{"formula": "c-BN", "case": "C–S complex (C(N)–S(N)), charge +1, spin 1/2, about Cs symmetry, nucleus: S with 4 B at 1.79 to 1.81 Å, part of the defect, 2.5 Å from the atom with the most spin", "xc": "DD-PBE0 on HSE06 geometries", "quadrupole coupling eQVzz/h of ³³S [MHz]": -6.74, "net spin on the atom (in its Voronoi cell) [electrons]": 0.088}
{"formula": "wurtzite GaN", "sg": "P63mc", "case": "Li on Ga's site next to S on N's site, charge +1, spin 1, about Cs symmetry, nucleus: S with 3 Ga at 2.26 to 2.29 Å and 1 Li at 2.29 Å, part of the defect, 3.13 Å from the atom with the most spin", "xc": "HSE06 hybrid DFT", "quadrupole coupling eQVzz/h of ³³S [MHz]": 4.60, "field-gradient asymmetry η": 0.15, "net spin on the atom (in its Voronoi cell) [electrons]": 0.077, "net s spin on the atom (in its PAW sphere) [electrons]": 0.007, "net p spin on the atom (in its PAW sphere) [electrons]": 0.053, "net d spin on the atom (in its PAW sphere) [electrons]": 0.001}
{"formula": "zinc-blende SiGe", "case": "S-for-Si substitution, an ordered alloy, charge +1, spin 1/2, about Td symmetry, nucleus: S with 4 Ge at 2.51 Å, part of the defect, 2.51 Å from the atom with the most spin", "xc": "r2SCAN on HSE06 geometries", "quadrupole coupling eQVzz/h of ³³S [MHz]": 0.00, "net spin on the atom (in its Voronoi cell) [electrons]": 0.047}